Computed values

Ti4Ir3 [R-3, #148]; optPBE-vdW (remark: doubtful: it includes the strain energy of another functional's geometry); heat of formation -0.79 eV/atom
BaSiP2O8 [C2/m, #12]; HSE06; heat of formation -2.79 eV/atom
Mn2Au5Si [Pbam, #55]; HSE06 (remark: doubtful: it includes the strain energy of another functional's geometry); heat of formation -0.15 eV/atom
TiMoNiGa5 [Pmm2, #25]; LDA (remark: doubtful: it includes the strain energy of another functional's geometry); heat of formation -0.32 eV/atom
LaAu2AlO4 [C2/m, #12]; HSE06; heat of formation -1.96 eV/atom
Hf5MoC6 [C2/m, #12]; PBEsol; heat of formation -0.85 eV/atom
Ba2UMnS6 [Fm-3m, #225]; HSE06 (remark: doubtful: it includes the strain energy of another functional's geometry); heat of formation -1.73 eV/atom
TlSe-type InGaSe2 [I4/mcm], started as P4/ncc; LDA (remark: doubtful: it includes the strain energy of another functional's geometry); heat of formation -0.48 eV/atom
GaSeF [P63mc, #186]; PBEsol; heat of formation -1.21 eV/atom
CdHg3Zn4Te8 [P3m1, #156]; LDA (remark: doubtful: it includes the strain energy of another functional's geometry); heat of formation -0.24 eV/atom
Rb2AgAuCl5F [Fmm2, #42]; HSE06; heat of formation -1.24 eV/atom
Ga4N2PAs [P3m1, #156]; RPA@r2SCAN; heat of formation -0.21 eV/atom
CsInI3 [R-3, #148]; SevenNet-l3i5 (machine-learned potential); heat of formation -1.06 eV/atom
VSn2PtSe8 [P3m1, #156]; PBEsol (remark: doubtful: it includes the strain energy of another functional's geometry); heat of formation -0.37 eV/atom
CsLiIrCl6 [P312, #149]; MACE-MPA-0 (machine-learned potential); heat of formation -1.25 eV/atom
InMoN2 [Pmm2]; PBEsol; heat of formation 0.07 eV/atom